Calculated properties

formula  system  theory  effective coordination number of Zr  mean bond distance of Zr to its bonded neighbours [Å]  effective coordination number of Hf  mean bond distance of Hf to its bonded neighbours [Å]  effective coordination number of O  mean bond distance of O to its bonded neighbours [Å]
Zr-doped o-HfO₂ (Pca2₁) at 50% of the cation sites, with the dopants layered in successive adjacent cation planes perpendicular to a  Hf₁₆Zr₁₆O₆₄ periodic cell, no epitaxial constraint, relaxed lattice  r2SCAN+rVV10  6.8  2.145  6.8  2.134  3.4  2.138